- ordered Hg0.5Cd0.5Te (space group R3m): r2SCAN+rVV10 vibrational free energy (50 K) 14 meV/atom, vibrational free energy (100 K) 4 meV/atom, vibrational free energy (200 K) -32 meV/atom, vibrational free energy (298 K) -79 meV/atom, vibrational free energy (600 K) -270 meV/atom, vibrational free energy (1000 K) -582 meV/atom